Q: What does r2SCAN meta-GGA give for a neutral Sn vacancy (V_Sn) in tetragonal ZnSnP₂ (space group P4̄m2) (32-atom cell) (remark: doubtful: the moment doesn't fit the electron count, so bands are partly filled on this k-mesh)?
A: The total spin moment per cell is 2.881 μ_B and the maximum site-projected spin moment is 0.273 μ_B.

Task: estimate the vdW-DF2 result for a sheet of WMoO6 (space group Pmn21) (2 layers).
Answer: EA 7.76 eV

Task: estimate the GLLB-SC result for a (110) thin film of ZnSe (about 12 Å thick, with S for the outermost Se).
Answer: theoretical E_gap 2.81 eV

Q: What does DFT (PBEsol) give for an In-on-Cd substitution (In_Cd) (4-fold site) in rhombohedral CdSc₂O₄ (space group R3m) (1 in 4)?
A: The theoretical largest energy gap near the Fermi level is 2.591 eV and the theoretical ε(lowest unoccupied) − ε(highest occupied) is 0.000 eV.

Q: What does DFT (PBE) give for a (010)-oriented orthorhombic MgZn₂O₃ surface (space group Cmc2₁) (17.0 Å film)?
A: The average nearest-neighbour interatomic distance is 1.956 Å, the height difference between the highest and lowest nuclei in the film is 14.99 Å and the shortest interatomic distance is 1.846 Å.

Q: What does DFT (PBE) give for a Pb-on-Cu substitution (Pb_Cu) (site 1 of 2) in kesterite Cu₂ZnSnSe₄ (space group I4̄) (1 in 8)?
A: The a-axis lattice constant is 5.875 Å, the cell parameter along the c axis is 11.68 Å, the average distance from the dopant site to its 4 nearest neighbors is 2.903 Å and the volumetric strain based on volume per atom is 4.938 %.

Q: What does r2SCAN+rVV10 give for a sheet of rhombohedral Bi2Se3 (space group R-3m) (2 layers)?
A: The ionization energy is 5.80 eV.

Q: What does SevenNet-0 (machine-learned potential) give for cubic LaY₃Al₄O₁₂ (space group Im3̄m)?
A: The mean atomic volume is 10.5 Å³/atom.

Q: What does DFT-LDA give for a neutral As vacancy (V_As) (next to 6 Te) in monoclinic As₂Sb₂SeTe₅ (space group Cm) (30-atom cell, from the pure elements)?
A: The formation energy is 1.16 eV.

Task: estimate the DFT (PBEsol) result for a (001)-oriented tetragonal gamma-LiAlO₂ surface (9.4 Å film).
Answer: ionization energy 6.36 eV

Task: estimate the MS2 result for a Cl-on-Te substitution (Cl_Te) in a sheet of HfSeTe (25% Cl) (remark: doubtful).
Answer: DOS near EF (about ±0.4 eV) 0.312 states/eV per atom

Task: estimate the DFT (PBEsol) result for a neutral P antisite on the In site (P_In) (next to 3 P and 1 Sb) in rhombohedral In₂PSb (space group R3m) (28-atom cell).
Answer: avg. 1NN radial relaxation around the defect (+ outward, − inward) -0.117 Å and displacement d_max of the most displaced host atom 0.245 Å

Q: What does SevenNet-0 (machine-learned potential) give for a neutral Se vacancy (site 1 of 2) in Hg6SSe2Te3 (space group P3m1) (36-atom cell, from the pure elements)?
A: The formation energy is 1.07 eV.

Q: What does LDA+U give for a 2D slab of orthorhombic ZnTiO₂Cl₂ (space group Pmm2) (2 layers) (remark: doubtful)?
A: The EA is 4.98 eV.

Q: What does SCAN give for a (0001)-oriented rhombohedral TaMo₄ surface (space group R3̄m) (18.2 Å film)?
A: The work function Φ is 4.01 eV.

Q: What does DFT (PBEsol) give for orthorhombic TiNb₂Co₉ (space group Cmmm) (remark: doubtful: it includes the strain energy of another functional's geometry)?
A: The formation energy is -0.23 eV atom⁻¹.